Computed values

According to r2SCAN-D4//ωB97X-D3(BJ), the Cl⁻ + IrCl⁺ ion-pair channel of gas-phase IrCl2 under electron impact (remark: not checked against measurements) has a minimum energy thermochemically required for the reaction at 0 K of 9.66 eV.

At the DFT (PBEsol) level, RP Sr2SnO4 (stress-free, space group P42/ncm, the ideal Ruddlesden-Popper cell's axes a ≤ b) shows an a-axis length of 4.094 Å, a unit-cell dimension b of 4.094 Å, a cell length c of 12.356 Å and a V_cell/Z of 103.55 Å³.